Simulation summary

* ordered Mg0.5Zn0.5S in I-42d: DFT-HSE06 computed electronic band gap 3.98 eV
* SrAu2O4 in I41/a: DFT-r2SCAN computed electronic band gap 1.93 eV
* CaBi2Te4 in R-3m: DFT-HSE06 computed electronic band gap 1.24 eV
* Pb15SbSe16 in Im-3m: r2SCAN+rVV10 computed electronic band gap 0.00 eV